Sc3ReO (No. 12) (temperature: melting, phases: both) was studied in ab initio molecular dynamics (r2SCAN, at a learned potential's melting point), where its solid-phase volume Vs at the calculated Tm (AIMD) equals 16.98 Å³/atom.